DFT results

* a-SiO₂ with an OH site density of 4.1 sites/nm², reaction O-H* + HfCpCl3 → O-HfCl3* + CpH (HfCpCl3 = trichloro(cyclopentadienyl)hafnium) at a full inhibitor layer of bis(dimethylamino)dimethylsilane (bound by SiMe2(NMe2)2 + H* → SiC4H12N* + C2H7N; 2.1 per nm²), in-plane cell area 1.45 nm²: r2SCAN+rVV10 (remark: an unconfirmed saddle; one patch of a glass that a learned potential made; the slab has a lower form) Bader partial charge on the reacting O atom in the transition-state structure -1.49 e, Bader partial charge on the reacting H atom in the transition-state structure 0.45 e, Bader partial charge on the reacting Hf atom in the transition-state structure 2.46 e, Bader partial charge on the reacting C atom in the transition-state structure -0.19 e